We ran HISS on V_O in a-In-Sc-O (In:Sc = 5:1) (remark: a learned potential made the glass; leaves out levels buried in the valence band) and found that its standard deviation among sites of the filled Kohn-Sham defect level, charge state 0 is 0.28 eV.